Computed values

Compound & Symmetry & System & Theory & Remark & E − E(I4mm ordering) [meV atom⁻¹] \\
\hline
Br1 F2 I3 Rb2 & Amm2, #38 & ordered, space group Amm2, 0% unlike pairs & PBE0-1/3+SOC & doubtful: it includes the strain energy of another functional's geometry & 28.91 \\